First-principles data

[ωB97M-V//r2SCAN+rVV10] hexafluorobutadiene adsorbed on aminated monoclinic HfO2(001), with 3.8 bridging NH2 and 3.8 bridging OH per nm², coverage 0.95 per nm², reacted: split into C4F5 (on O) and F (on Hf), 1 C-F bond opened (remark: not checked against measurements; the surface is metastable, as it has a lower form; other products may be lower): adsorption energy with surface reaction, referenced to the gas-phase molecule (exothermic negative) = -2.25 eV
[rev-vdW-DF2//r2SCAN+rVV10] HBr adsorbed on AlN(0001), with three F for every four top Al atoms, coverage 1.00 per nm², reacted: split into Br (on Al) and H (on F), 1 Br-H bond opened (remark: not checked against measurements; the slab has an unscreened polarization field; other products may be lower): adsorption energy with surface reaction, referenced to the gas-phase molecule (exothermic negative) = -1.11 eV